Calculated properties

| Crystal | Space group | System | Method | Remark | Result |
|---|---|---|---|---|---|
| Cu6SrBaSi2 | P-4m2 | 1 + 1 superlattice | PBEsol | - | electronic DOS in a window of about ±0.4 eV centered on the Fermi energy 0.431 states/eV per atom; maximum zone-centre phonon frequency ω_max of the modelled cell 337.3 1/cm |
| NiPt2Zr3 | P21/m | - | SevenNet-l3i5 (machine-learned potential) | - | formation energy from the elements -0.87 eV per atom |
| Ga4Au2ReFe | Pmm2 | 1 + 1 superlattice | HISS | - | total magnetic moment per atom 0.28 μ_B/atom |
| AuAgCuPt2Ba | Cccm | 1 + 1 superlattice | PET-OMAD-S (machine-learned potential) | - | formation energy from the elements -0.29 eV per atom |
| MnRb2Br4 | I4/mmm | - | r2SCAN | not the ground state | total magnetic moment per atom 0.71 μ_B/atom |
| Ga2In2P2AsSb | C2 | 1 + 1 superlattice | SevenNet-0 (machine-learned potential) | - | G_Hill 20.62 GPa; polycrystalline Young's modulus (Hill) 54.49 GPa; maximum zone-centre phonon frequency ω_max of the modelled cell 307.7 1/cm; VRH Poisson's ratio 0.321; theoretical Vickers hardness (Hv, empirical model) 3.114 GPa; longitudinal sound speed in the polycrystalline material 3.977 km s⁻¹ |
| CdZnC2N4 | R-3m | 1 + 1 superlattice | PET-MAD-S 1.6 (machine-learned potential) | - | cell volume per atom 11.8 Å^3/atom |
| Al2AgCuO4 | R-3m | 1 + 1 superlattice | r²SCAN0 | - | theoretical E_gap 3.40 eV |
| SnTi2P | P63/mmc | - | r2SCAN | - | electronic DOS in a window of about ±0.4 eV centered on the Fermi energy 0.709 states/eV per atom |
| Ga2SnBi2 | I4/mmm | - | vdW-DF-cx | - | cell volume per atom 26.7 Å^3/atom |
| VHfSe4 | P-3m1 | 2 + 2 superlattice | LDA | - | electronic DOS in a window of about ±0.4 eV centered on the Fermi energy 0.543 states/eV per atom; spin polarisation of the electronic states near the Fermi level 48.78 %; max. atomic spin moment ms 1.096 Bohr magnetons |
| ScBaN3 | Pm-3m | - | HSE06 | - | formation energy from the elements 0.39 eV per atom |
| BaSrSe4Te2 | P-4 | 1 + 1 superlattice | HSE06 | - | formation energy from the elements -1.13 eV per atom |
| Ca2ZrSiO6 | P4/mmm | 2 + 2 superlattice | HSE06 | - | theoretical E_gap 5.22 eV |
| RuNiSrSi2 | I-4m2 | - | SevenNet-0 (machine-learned potential) | - | bulk modulus B 83 GPa |
| InAlMn6Cr4 | P4/mmm | 1 + 1 superlattice | optB86b-vdW | - | electronic DOS in a window of about ±0.4 eV centered on the Fermi energy 0.957 states/eV per atom |